Relaxed structures from a DFT study of a Ge vacancy near the interface of HfO2/SiO2 on Si0.5Ge0.5(001) strained to Si

They can include metastable forms and reference structures, such as a clean host or a free molecule. Learned potentials proposed many of the starting structures, and made any amorphous part.

A periodic cell (Ge39H4Hf33O130Si82, charge +1, net moment 1 μB), relaxed in r2SCAN:
288
Lattice="10.8885 0 0 0 10.8885 0 1.0953 -0.3708 38.3968" pbc="T T T"
O 2.831 2.702 0.05
O 8.296 8.076 0.102
Si 4.021 3.813 0.177
Si 1.955 7.01 0.24
Si 9.447 9.223 0.155
Si 1.573 1.695 0.277
Si 4.019 9.401 0.269
Si 7.465 1.761 0.434
Si 7.194 6.915 0.36
Si 9.094 3.574 0.468
Si 2.803 0.049 1.535
Si 0.183 8.052 1.461
Si 8.45 -0.007 1.587
Si 5.625 2.694 1.568
Si 3.001 5.44 1.591
Ge 5.581 8.17 1.563
Ge 10.936 2.74 1.7
Si 8.274 5.357 1.725
Si 4.231 1.333 2.945
Ge 1.512 9.461 2.919
Ge 1.526 4.148 2.997
Si 9.739 6.742 2.967
Ge 6.994 9.55 2.969
Ge 9.718 1.266 3.135
Ge 6.892 4.024 3.111
Ge 4.285 6.787 3.056
Si 2.885 2.699 4.338
Si 8.357 8.118 4.331
Si 5.559 -0.033 4.38
Si 0.145 5.435 4.442
Si 2.893 8.168 4.403
Si 8.326 2.667 4.473
Ge 5.589 5.429 4.542
Ge 0.218 10.782 4.49
Ge 6.952 1.272 5.825
Ge 1.584 1.357 5.831
Si 9.691 4.05 5.825
Ge 1.543 6.785 5.811
Ge 9.646 9.442 5.839
Si 4.251 9.497 5.815
Ge 4.142 4.036 5.853
Ge 7.038 6.816 5.859
Si 2.922 -0.032 7.228
Ge 5.582 2.679 7.226
Si 11.022 2.681 7.221
Si 8.367 5.398 7.247
Si 5.594 8.136 7.239
Si 2.858 5.447 7.284
Ge 11.039 8.104 7.274
Si 8.322 10.816 7.266
Si 9.682 1.313 8.605
Ge 1.482 4.05 8.648
Ge 6.967 4.054 8.638
Si 4.267 6.771 8.646
Ge 1.543 9.512 8.639
Ge 4.235 1.325 8.671
Ge 9.666 6.742 8.722
Ge 6.997 9.411 8.7
Si 10.973 -0.065 10.007
Si 8.319 2.653 10.015
Si 2.9 2.754 10.049
Si 2.917 8.127 10.021
Ge 5.65 -0.036 10.085
Si 5.599 5.394 10.068
Ge 10.985 5.373 10.199
Si 8.327 8.033 10.223
Ge 1.512 1.318 11.285
Ge 4.285 9.458 11.449
Ge 7.006 1.347 11.519
Si 4.264 4.073 11.469
Ge 1.564 6.821 11.473
Si 9.658 9.513 11.497
Ge 9.46 4.032 11.57
Ge 6.984 6.537 11.684
Si 2.966 0.106 12.737
Ge 10.998 2.608 12.792
Si 11.077 8.216 12.832
Si 5.696 2.815 12.876
Si 2.978 5.498 12.852
Si 8.323 -0.052 12.958
Ge 5.658 8.121 13.02
Si 7.212 4.417 13.808
Ge 1.537 4.07 14.015
Ge 1.624 9.628 14.083
Si 4.312 1.381 14.207
Si 9.745 6.935 14.233
Ge 9.686 1.297 14.353
Ge 4.186 6.841 14.47
Ge 7.018 9.538 14.515
Si 10.923 5.275 15.336
Si 2.638 2.532 15.383
Si 8.648 3.18 15.373
Si 6.002 5.721 15.541
Si 0.537 0.209 15.569
Si 3.262 8.798 15.589
Si 5.061 10.471 15.565
Si 8.275 7.892 15.814
O 1.589 1.4 15.928
O 9.824 4.182 15.921
O 7.084 6.81 16.081
H 0.796 5.917 16.43
O 7.834 2.635 16.676
O 3.079 3.355 16.699
O 5.471 5.027 16.907
H 5.323 0.031 16.962
O 11.206 10.285 16.964
O 2.498 8.695 17.052
O 8.949 8.128 17.289
Si 1.303 9.398 17.928
Si 2.603 3.45 18.248
Si 7.838 2.736 18.311
O 1.07 4.02 18.323
O 10.039 5.939 18.293
Si 5.374 4.611 18.47
Si 9.814 7.524 18.544
O 11.255 8.264 18.59
O 6.403 3.387 18.681
O 9.244 3.47 18.708
O 2.721 1.98 18.886
O 3.813 4.357 18.869
Si 10.503 4.505 18.927
O 2.011 10.321 19.037
O 7.704 1.319 19.054
O 5.97 5.68 19.54
Si 2.114 0.839 19.85
O 9.028 7.767 19.958
O 0.604 1.344 20.191
O 6.739 10.059 20.235
Si 7.613 0.534 20.477
O 10.731 4.725 20.495
O 9.193 0.252 20.788
Si 6.43 5.245 21.058
O 2.992 0.647 21.177
O 7.874 4.581 21.325
Si 10.444 1.067 21.37
Si 9.235 8.029 21.555
Hf 6.05 8.826 21.594
O 5.318 4.218 21.685
O 7.087 1.263 21.821
O 6.435 6.702 21.791
O 10.41 8.987 21.904
O 3.287 5.798 21.956
Hf 9.744 4.493 22.134
O 10.071 2.45 22.204
O 4.201 8.264 22.182
O 9.363 6.61 22.387
O 1.599 7.741 22.444
O 7.896 8.611 22.372
O 2.896 3.186 22.457
Si 3.936 4.408 22.477
O 11.127 0.323 22.637
Si 3.06 7.223 22.67
O 5.453 10.31 22.842
Hf 3.187 1.079 23.097
O 11.331 4.848 23.434
Hf 0.748 9.271 23.431
Hf 7.617 6.667 23.637
O 2.643 9.993 23.58
Hf 6.629 0.903 23.757
O 4.95 1.992 23.853
O 1.634 1.865 24.039
O 3.893 4.637 24.136
O 6.51 5.035 24.116
O 8.9 4.887 24.24
Hf 10.483 1.579 24.264
O 8.448 2.011 24.264
O 3.391 7.242 24.343
O 5.924 7.645 24.344
Hf 4.495 9.235 24.413
Hf 1.894 3.876 24.469
Hf 10.47 6.062 25.029
O 11.505 7.861 24.959
O 10.688 10.64 25.032
O 8.771 7.473 25.088
O 6.276 10.203 25.147
O 3.76 0.378 25.35
Hf 7.541 3.631 25.312
Hf 5.081 5.954 25.287
O 11.038 3.114 25.558
O 6.625 1.709 25.807
O 1.424 5.517 25.758
Hf 4.589 2.226 26.012
O 2.764 3.049 26.191
O 5.629 4.043 26.231
Hf 2.202 7.351 26.308
O 3.763 8.812 26.316
O 6.743 6.299 26.626
O 3.8 6.055 26.808
O 8.658 9.788 26.809
O 9.834 6.019 26.908
Hf 6.879 -0.214 27.019
Hf 8.345 7.608 27.085
Hf 10.573 10.448 27.088
O 1.505 0.807 27.15
O 8.035 3.777 27.206
O 1.328 9.148 27.17
Hf 3.07 10.504 27.205
O 9.968 1.479 27.326
Hf 0.983 2.746 27.452
O 4.737 0.924 27.645
O 6.538 8.861 27.85
Hf 6.551 4.939 28.194
O 10.017 7.963 28.328
O 1.984 6.928 28.371
O 7.303 1.158 28.468
O 10.429 3.934 28.506
O 2.282 3.815 28.62
Hf 8.917 2.513 28.677
O 4.947 3.695 28.762
Hf 3.421 5.498 28.795
O 8.067 6.19 28.852
Hf 9.999 5.876 29.054
O 5.265 6.421 29.144
O 2.819 9.742 29.168
O 10.666 10.356 29.172
Hf 0.875 8.531 29.282
Hf 5.639 1.897 29.503
O 0.962 1.891 29.656
O 7.337 3.481 29.709
Hf 5.806 8.362 29.683
O 5.45 10.515 29.968
O 3.767 1.529 30.198
O 11.107 6.956 30.424
Hf 2.397 2.992 30.5
O 9.308 1.886 30.574
O 2.944 5.138 30.683
O 7.414 8.219 30.674
Hf 3.646 10.385 30.825
Hf 10.937 0.508 30.886
O 9.574 4.67 31.058
O 4.451 8.494 31.198
O 0.957 9.377 31.194
O 5.892 2.513 31.553
Hf 7.966 3.251 31.698
O 1.984 0.872 31.911
O 1.1 3.707 31.961
Si 7.745 8.416 32.242
Si 10.617 4.513 32.273
O 3.546 3.402 32.373
O 7.115 4.928 32.405
Hf 11.197 7.884 32.449
O 9.207 7.857 32.511
O 9.922 0.101 32.583
O 2.43 7.231 32.571
O 7.497 9.965 32.618
Si 4.868 2.615 32.826
Hf 2.553 5.2 32.759
O 7.853 1.72 32.947
O 11.27 5.829 32.934
O 3.247 9.851 33.011
O 6.543 7.598 33.069
Si 8.449 0.255 33.226
O 4.29 1.136 33.205
Si 2.78 0.487 33.299
O 4.761 5.957 33.251
Hf 4.092 7.967 33.261
O 9.815 3.585 33.38
Si 6.41 5.948 33.406
O 5.457 3.325 34.178
O 11.215 8.709 34.265
O 1.952 0.78 34.621
O 2.474 5.195 34.728
O 7.206 5.843 34.834
O 8.303 0.064 34.854
Si 10.016 3.428 35.037
O 3.455 7.614 35.133
O 11.535 2.875 35.415
O 8.821 2.505 35.584
O 9.671 4.905 35.586
O 9.283 7.452 35.596
O 3.512 2.524 35.677
Si 5.137 2.783 35.697
Si 2.481 6.447 35.745
Si 10.784 8.118 35.692
O 6.226 1.559 35.826
Si 1.98 1.94 35.759
Si 8.513 6.039 35.788
Si 7.839 1.235 35.861
O 11.863 6.97 36.06
O 5.461 3.754 36.98
O 10.827 9.178 36.968
O 1.884 1.225 37.22
O 2.901 5.865 37.218
O 7.907 5.925 37.3
O 8.153 0.766 37.373
H 5.729 9.592 37.435
H 10.667 3.644 37.541
O 3.99 7.918 38.251

A periodic cell (Ge39H4Hf33O130Si82, charge +3, net moment 1 μB), relaxed in r2SCAN:
288
Lattice="10.8885 0 0 0 10.8885 0 1.0953 -0.3708 38.3968" pbc="T T T"
O 2.871 2.691 0.086
Si 4.053 3.811 0.145
O 8.348 8.062 0.144
Si 9.484 9.219 0.126
Si 1.994 6.995 0.204
Si 4.071 9.394 0.231
Si 1.605 1.689 0.251
Si 7.235 6.902 0.335
Si 7.502 1.754 0.399
Si 9.147 3.569 0.433
Si 2.853 0.038 1.525
Si 0.232 8.049 1.459
Si 8.482 -0.013 1.585
Si 5.668 2.69 1.563
Si 3.029 5.427 1.593
Ge 5.631 8.172 1.559
Ge 0.085 2.74 1.703
Si 8.329 5.342 1.713
Si 4.279 1.323 2.927
Si 9.789 6.729 2.945
Ge 1.56 9.452 2.898
Ge 1.574 4.131 2.991
Ge 4.323 6.784 3.023
Ge 7.04 9.541 2.963
Ge 9.76 1.256 3.114
Ge 6.943 4.019 3.084
Si 2.936 2.679 4.346
Si 8.407 8.101 4.334
Si 5.607 -0.04 4.383
Si 0.184 5.419 4.442
Si 2.938 8.159 4.417
Si 8.371 2.663 4.481
Ge 5.635 5.422 4.532
Ge 0.266 10.772 4.493
Ge 1.629 1.341 5.834
Ge 7.009 1.258 5.814
Ge 4.209 4.024 5.836
Si 9.742 4.033 5.826
Ge 1.593 6.758 5.798
Ge 9.7 9.425 5.827
Si 4.302 9.487 5.814
Ge 7.08 6.802 5.851
Si 2.969 -0.052 7.235
Ge 5.65 2.67 7.241
Si 11.072 2.66 7.231
Si 8.409 5.379 7.247
Si 5.64 8.122 7.245
Si 2.921 5.424 7.282
Ge 11.093 8.085 7.283
Si 8.377 10.803 7.272
Si 9.729 1.291 8.621
Ge 1.55 4.033 8.63
Ge 4.292 1.31 8.661
Ge 7.036 4.035 8.657
Si 4.32 6.744 8.651
Ge 9.705 6.731 8.706
Ge 7.052 9.4 8.686
Ge 1.597 9.489 8.65
Si 11.029 -0.093 10.024
Si 8.388 2.629 10.039
Si 2.955 2.722 10.039
Si 2.977 8.109 10.031
Ge 5.703 -0.044 10.084
Si 5.653 5.375 10.073
Ge 11.073 5.362 10.146
Si 8.366 8.033 10.204
Ge 1.598 1.271 11.295
Ge 7.066 1.327 11.544
Si 4.328 4.032 11.464
Ge 9.635 3.987 11.521
Ge 1.6 6.806 11.467
Ge 4.344 9.444 11.457
Si 9.698 9.482 11.506
Ge 7.048 6.537 11.641
Si 2.983 0.022 12.732
Ge 11.113 2.562 12.758
Si 2.977 5.41 12.817
Si 5.642 2.68 12.881
Ge 5.748 8.117 12.948
Si 11.054 8.124 12.857
Si 8.365 -0.087 12.986
Si 8.31 5.066 13.236
Ge 1.588 4.027 14.062
Ge 1.57 9.597 14.084
Si 4.298 1.294 14.236
Si 9.72 6.737 14.213
Ge 9.725 1.324 14.32
Ge 4.117 6.932 14.298
Ge 7.052 9.474 14.531
Si 8.736 3.266 15.333
Si 2.683 2.5 15.45
Si 11.045 5.279 15.428
Si 0.533 0.213 15.605
Si 3.228 8.832 15.615
Si 5.095 10.416 15.602
Si 8.3 7.789 15.797
Si 5.622 6.094 15.878
O 1.608 1.378 15.957
O 9.936 4.166 15.978
O 7.085 6.677 16.085
H 0.952 5.908 16.501
O 7.817 2.73 16.561
O 3.097 3.337 16.768
H 5.355 -0.024 16.997
O 11.199 10.265 16.976
O 2.482 8.676 17.065
O 5.013 5.5 17.195
O 8.926 8.085 17.264
Si 1.276 9.367 17.962
Si 7.725 2.823 18.223
O 10.014 5.913 18.243
Si 2.526 3.381 18.306
O 0.99 3.939 18.311
O 6.292 3.567 18.384
Si 9.782 7.487 18.544
Si 5.185 4.7 18.625
O 11.224 8.22 18.572
O 9.141 3.493 18.669
O 2.663 1.889 18.867
Si 10.435 4.48 18.918
O 7.479 1.451 19.021
O 3.676 4.285 19.036
O 1.975 10.262 19.086
O 5.861 5.684 19.688
Si 2.071 0.79 19.894
O 8.976 7.735 19.934
O 11.459 1.318 20.213
O 6.667 10.113 20.208
Si 7.51 0.613 20.439
O 10.667 4.723 20.473
O 9.108 0.356 20.665
O 2.961 0.633 21.207
Si 6.399 5.255 21.18
O 7.845 4.584 21.345
Si 10.358 1.089 21.358
Si 9.212 8.041 21.532
Hf 6.028 8.874 21.6
O 7.024 1.307 21.811
O 5.307 4.194 21.769
O 10.421 8.982 21.8
O 6.424 6.731 21.857
O 3.294 5.805 21.963
O 10.03 2.479 22.191
Hf 9.72 4.514 22.154
O 4.187 8.28 22.176
O 7.89 8.661 22.345
O 9.331 6.637 22.387
O 1.586 7.743 22.429
O 2.863 3.194 22.484
Si 3.906 4.412 22.52
O 10.966 0.307 22.64
Si 3.049 7.234 22.667
O 5.419 10.34 22.843
Hf 3.163 1.085 23.132
O 11.31 4.869 23.431
Hf 0.709 9.268 23.4
O 2.589 9.999 23.577
Hf 7.605 6.712 23.674
Hf 6.6 0.934 23.763
O 4.924 2.022 23.872
O 1.574 1.853 24.013
O 6.494 5.07 24.119
O 3.854 4.653 24.168
O 8.879 4.916 24.246
Hf 10.435 1.573 24.273
O 8.41 2.038 24.253
O 3.377 7.259 24.339
O 5.909 7.681 24.373
Hf 4.468 9.25 24.416
Hf 1.854 3.872 24.474
O 11.491 7.867 24.937
Hf 10.454 6.075 25.042
O 10.663 10.637 25.036
O 8.775 7.51 25.106
O 6.248 10.23 25.143
O 3.729 0.392 25.331
Hf 7.516 3.655 25.316
Hf 5.062 5.976 25.294
O 11.01 3.126 25.556
O 6.605 1.728 25.814
O 1.406 5.524 25.761
Hf 4.572 2.247 26.022
O 2.733 3.041 26.184
O 5.607 4.061 26.231
Hf 2.18 7.364 26.3
O 3.742 8.826 26.312
O 6.737 6.302 26.626
O 3.781 6.076 26.811
O 8.63 9.801 26.818
O 9.817 6.026 26.917
Hf 6.848 -0.208 27.02
Hf 8.325 7.625 27.099
Hf 10.548 10.452 27.085
O 1.478 0.813 27.151
O 8.016 3.784 27.209
O 1.303 9.151 27.164
Hf 3.044 10.515 27.198
O 9.945 1.487 27.316
Hf 0.958 2.752 27.448
O 4.716 0.921 27.637
O 6.52 8.857 27.844
Hf 6.534 4.946 28.199
O 9.995 7.972 28.334
O 1.955 6.93 28.366
O 7.284 1.159 28.467
O 10.409 3.936 28.51
O 2.266 3.82 28.614
Hf 8.896 2.515 28.67
O 4.93 3.686 28.754
Hf 3.396 5.508 28.785
O 8.05 6.193 28.862
Hf 9.981 5.879 29.05
O 5.245 6.419 29.144
O 2.8 9.741 29.153
O 10.652 10.362 29.174
Hf 0.86 8.538 29.273
Hf 5.624 1.896 29.496
O 0.95 1.895 29.659
O 7.32 3.484 29.71
Hf 5.798 8.36 29.678
O 5.428 10.502 29.957
O 3.756 1.522 30.202
O 11.09 6.963 30.428
Hf 2.392 2.993 30.489
O 9.291 1.885 30.573
O 2.93 5.144 30.68
O 7.409 8.226 30.672
Hf 3.623 10.376 30.81
Hf 10.927 0.513 30.879
O 9.564 4.664 31.067
O 4.437 8.486 31.195
O 0.964 9.381 31.187
O 5.892 2.496 31.552
Hf 7.959 3.245 31.687
O 1.979 0.872 31.916
O 1.101 3.707 31.961
Si 7.74 8.426 32.238
Si 10.616 4.511 32.271
O 3.549 3.406 32.366
O 7.115 4.924 32.408
Hf 11.191 7.881 32.422
O 9.201 7.872 32.524
O 9.92 0.1 32.583
O 2.425 7.231 32.575
O 7.485 9.973 32.618
Hf 2.549 5.202 32.74
Si 4.865 2.612 32.814
O 11.265 5.829 32.934
O 7.855 1.731 32.972
O 3.253 9.852 33.013
O 6.54 7.602 33.067
Si 8.447 0.257 33.217
O 4.284 1.148 33.233
Hf 4.095 7.969 33.241
Si 2.78 0.486 33.294
O 4.76 5.956 33.254
O 9.829 3.578 33.39
Si 6.409 5.952 33.395
O 5.462 3.325 34.169
O 11.238 8.699 34.258
O 1.959 0.777 34.628
O 2.467 5.184 34.724
O 7.214 5.849 34.83
O 8.313 0.056 34.852
Si 10.029 3.425 35.031
O 3.466 7.614 35.138
O 11.546 2.877 35.436
O 8.845 2.502 35.614
O 9.683 4.899 35.599
O 9.3 7.451 35.614
Si 1.992 1.944 35.746
O 3.525 2.526 35.706
Si 5.149 2.781 35.673
Si 2.491 6.444 35.72
Si 10.807 8.108 35.672
Si 7.853 1.233 35.843
O 6.24 1.565 35.842
Si 8.527 6.037 35.763
O 11.883 6.974 36.094
O 5.477 3.759 36.968
O 10.843 9.182 36.956
O 1.901 1.228 37.223
O 2.925 5.849 37.203
O 7.926 5.926 37.293
O 8.161 0.748 37.367
H 5.77 9.578 37.393
H 10.748 3.663 37.528
O 4.051 7.893 38.262

A periodic cell (Ge39H4Hf33O130Si82, charge +4), relaxed in r2SCAN:
288
Lattice="10.8885 0 0 0 10.8885 0 1.0953 -0.3708 38.3968" pbc="T T T"
O 2.876 2.708 0.108
Si 4.056 3.827 0.133
Si 9.488 9.232 0.113
Si 1.609 1.702 0.243
Si 1.998 7.005 0.189
O 8.353 8.075 0.168
Si 4.074 9.41 0.21
Si 7.241 6.912 0.325
Si 7.509 1.769 0.385
Si 9.155 3.588 0.417
Si 2.861 0.051 1.52
Si 0.238 8.062 1.459
Si 8.487 0.003 1.583
Si 5.676 2.706 1.563
Si 3.033 5.441 1.594
Ge 5.634 8.191 1.551
Ge 0.087 2.757 1.698
Si 8.338 5.352 1.711
Si 4.285 1.338 2.919
Si 9.793 6.744 2.941
Ge 1.566 9.467 2.89
Ge 1.577 4.144 2.985
Ge 4.326 6.805 3.014
Ge 7.044 9.556 2.954
Ge 9.765 1.273 3.107
Ge 6.949 4.037 3.083
Si 2.94 2.693 4.339
Si 8.41 8.117 4.329
Si 5.612 -0.025 4.375
Si 0.189 5.432 4.436
Si 2.942 8.176 4.414
Si 8.379 2.678 4.479
Ge 5.638 5.444 4.527
Ge 0.271 10.786 4.486
Ge 7.014 1.272 5.804
Ge 1.633 1.358 5.827
Ge 4.211 4.041 5.827
Si 9.746 4.049 5.822
Ge 1.596 6.773 5.792
Ge 9.705 9.44 5.82
Si 4.306 9.506 5.809
Ge 7.083 6.825 5.851
Si 2.967 -0.04 7.227
Ge 5.656 2.685 7.219
Si 11.076 2.673 7.221
Si 8.415 5.399 7.239
Si 5.638 8.146 7.243
Si 8.383 -0.068 7.258
Si 2.924 5.439 7.27
Ge 0.208 8.098 7.273
Ge 4.296 1.333 8.644
Si 9.739 1.298 8.61
Ge 7.038 4.047 8.638
Ge 1.546 4.056 8.62
Si 4.318 6.763 8.642
Ge 1.601 9.501 8.647
Ge 9.708 6.749 8.701
Ge 7.067 9.423 8.683
Si 11.029 -0.089 10.019
Si 2.939 2.721 10.009
Si 8.407 2.655 10.009
Si 5.664 5.395 10.047
Si 2.976 8.12 10.03
Ge 5.679 -0.033 10.07
Ge 11.072 5.38 10.135
Si 8.368 8.048 10.192
Ge 1.6 1.278 11.289
Si 4.302 4.079 11.428
Ge 7.128 1.321 11.526
Ge 9.644 3.995 11.515
Ge 1.602 6.813 11.468
Ge 4.355 9.445 11.466
Si 9.704 9.48 11.504
Ge 7.053 6.551 11.622
Si 2.974 0.015 12.719
Si 5.49 2.517 12.701
Ge 11.114 2.567 12.75
Si 2.969 5.422 12.835
Si 11.046 8.116 12.86
Si 8.375 -0.107 13
Ge 5.756 8.114 12.951
Si 8.286 5.059 13.202
Ge 1.577 4.031 14.066
Ge 1.569 9.59 14.093
Si 9.693 6.719 14.212
Si 4.288 1.281 14.277
Ge 9.75 1.306 14.309
Ge 4.127 6.934 14.305
Ge 7.057 9.462 14.544
Si 8.747 3.203 15.367
Si 11.024 5.274 15.431
Si 2.666 2.519 15.465
Si 0.541 0.201 15.62
Si 3.228 8.825 15.623
Si 5.106 10.397 15.618
Si 8.295 7.775 15.812
Si 5.6 6.111 15.917
O 1.611 1.375 15.952
O 9.919 4.154 15.971
O 7.073 6.671 16.097
H 0.929 5.916 16.497
O 7.832 2.653 16.576
O 3.089 3.345 16.778
H 5.355 -0.015 17.005
O 11.204 10.254 16.982
O 2.481 8.667 17.065
O 4.968 5.537 17.227
O 8.935 8.078 17.264
Si 1.279 9.355 17.979
Si 7.712 2.814 18.242
O 10.01 5.901 18.235
Si 2.516 3.374 18.326
O 6.286 3.585 18.319
O 0.98 3.931 18.309
Si 5.176 4.699 18.64
Si 9.782 7.473 18.556
O 11.228 8.201 18.568
O 9.131 3.489 18.663
O 2.651 1.873 18.859
Si 10.427 4.473 18.93
O 7.437 1.462 19.051
O 3.673 4.268 19.052
O 1.981 10.251 19.091
O 5.869 5.667 19.697
Si 2.071 0.781 19.907
O 8.973 7.725 19.934
O 11.458 1.304 20.217
O 6.66 10.105 20.216
Si 7.5 0.603 20.459
O 10.663 4.721 20.477
O 9.104 0.358 20.649
O 2.969 0.628 21.211
Si 6.404 5.246 21.197
O 7.848 4.569 21.344
Si 10.351 1.082 21.362
Si 9.212 8.036 21.537
Hf 6.024 8.869 21.619
O 7.027 1.294 21.833
O 5.308 4.184 21.774
O 10.428 8.974 21.785
O 6.43 6.725 21.86
O 3.294 5.796 21.963
O 10.028 2.474 22.188
Hf 9.719 4.507 22.169
O 4.182 8.27 22.162
O 9.329 6.631 22.386
O 1.583 7.733 22.429
O 7.895 8.66 22.35
O 2.866 3.184 22.487
Si 3.906 4.404 22.526
O 10.949 0.296 22.643
Si 3.048 7.227 22.666
O 5.409 10.338 22.855
Hf 3.168 1.079 23.143
O 11.312 4.863 23.433
Hf 0.707 9.259 23.4
O 2.585 9.992 23.577
Hf 7.608 6.713 23.683
Hf 6.599 0.925 23.784
O 4.925 2.019 23.884
O 1.571 1.843 24.011
O 6.495 5.069 24.118
O 3.853 4.648 24.172
O 8.881 4.911 24.246
Hf 10.433 1.563 24.281
O 8.409 2.034 24.259
O 3.379 7.256 24.338
O 5.908 7.682 24.368
Hf 4.461 9.247 24.427
Hf 1.853 3.864 24.477
O 11.492 7.86 24.938
Hf 10.457 6.068 25.048
O 10.664 10.628 25.04
O 8.78 7.507 25.11
O 6.244 10.222 25.154
O 3.726 0.386 25.332
Hf 7.515 3.651 25.319
Hf 5.062 5.973 25.294
O 11.01 3.121 25.557
O 6.607 1.722 25.825
O 1.408 5.517 25.764
Hf 4.572 2.245 26.031
O 2.731 3.034 26.186
O 5.607 4.058 26.23
Hf 2.179 7.358 26.302
O 3.74 8.82 26.319
O 6.739 6.297 26.623
O 3.782 6.072 26.812
O 8.628 9.797 26.822
O 9.818 6.019 26.921
Hf 6.845 -0.216 27.031
Hf 8.325 7.622 27.103
Hf 10.545 10.447 27.088
O 1.475 0.809 27.155
O 8.016 3.78 27.211
O 1.301 9.146 27.166
Hf 3.04 10.511 27.201
O 9.944 1.483 27.316
Hf 0.956 2.747 27.45
O 4.714 0.914 27.641
O 6.523 8.845 27.849
Hf 6.533 4.942 28.199
O 9.995 7.967 28.336
O 1.952 6.923 28.367
O 7.284 1.153 28.475
O 10.408 3.93 28.515
O 2.266 3.814 28.617
Hf 8.894 2.511 28.671
O 4.93 3.677 28.749
Hf 3.395 5.503 28.784
O 8.049 6.189 28.863
Hf 9.98 5.874 29.05
O 5.245 6.411 29.146
O 2.797 9.735 29.154
O 10.65 10.357 29.177
Hf 0.86 8.534 29.272
Hf 5.623 1.892 29.495
O 0.95 1.89 29.664
O 7.319 3.48 29.711
Hf 5.802 8.351 29.681
O 5.425 10.49 29.954
O 3.758 1.516 30.209
O 11.088 6.961 30.433
Hf 2.392 2.986 30.489
O 9.288 1.881 30.578
O 2.93 5.141 30.682
O 7.412 8.222 30.677
Hf 3.622 10.368 30.808
Hf 10.925 0.509 30.881
O 9.562 4.66 31.071
O 4.436 8.477 31.198
O 0.967 9.378 31.188
O 5.894 2.489 31.554
Hf 7.959 3.24 31.685
O 1.981 0.869 31.921
O 1.102 3.705 31.962
Si 7.741 8.426 32.241
Si 10.618 4.508 32.27
O 3.55 3.404 32.368
O 7.117 4.92 32.412
Hf 11.19 7.876 32.414
O 9.201 7.873 32.537
O 9.921 0.097 32.588
O 2.425 7.229 32.579
O 7.483 9.973 32.623
Hf 2.549 5.2 32.735
Si 4.866 2.61 32.812
O 11.265 5.825 32.937
O 7.857 1.733 32.986
O 3.26 9.851 33.018
O 6.539 7.6 33.07
Si 8.447 0.256 33.217
Hf 4.098 7.967 33.235
Si 2.785 0.484 33.295
O 4.286 1.151 33.251
O 4.761 5.953 33.259
O 9.833 3.576 33.394
Si 6.409 5.95 33.393
O 5.465 3.329 34.167
O 11.25 8.695 34.257
O 1.964 0.777 34.632
O 2.462 5.182 34.726
O 7.217 5.85 34.831
O 8.316 0.055 34.858
Si 10.032 3.426 35.029
O 3.471 7.615 35.144
O 11.548 2.88 35.446
O 8.853 2.503 35.629
O 9.688 4.899 35.605
O 9.307 7.453 35.625
Si 1.995 1.95 35.739
O 3.529 2.53 35.721
Si 5.151 2.785 35.665
Si 2.494 6.445 35.711
Si 10.815 8.107 35.665
Si 7.855 1.237 35.836
Si 8.533 6.038 35.754
O 6.243 1.573 35.852
O 11.891 6.981 36.112
O 5.479 3.769 36.963
O 10.844 9.191 36.951
O 1.903 1.236 37.225
O 2.932 5.848 37.201
O 7.932 5.931 37.292
O 8.157 0.75 37.369
H 5.769 9.59 37.37
H 10.77 3.696 37.523
O 4.053 7.905 38.267
